Simulation summary

According to r2SCAN+D3(BJ), C14H16Ag2N6O8 (P-1) (at 2 GPa) has a calculated smallest direct gap of 2.941 eV.
At the PBE0 level, orthorhombic GeSc₂S₂Te₂ (Imm2, orthorhombic) (+0.75% uniaxial strain parallel to [010]) shows a calculated smallest direct gap of 1.373 eV.
According to HSE06 hybrid DFT, trigonal Zn₃Mg₃S₂Se₄ (P3m1, trigonal) (at a pressure of 1 GPa) has a calculated smallest direct gap of 2.919 eV and a reciprocal of the direction-averaged inverse hole effective mass of 0.469 m₀.
At the DD-r2SCANH level, Ba2GeSe4 (P21/m) (+3% biaxial strain in the (100) plane) shows a calculated smallest direct gap of 2.942 eV.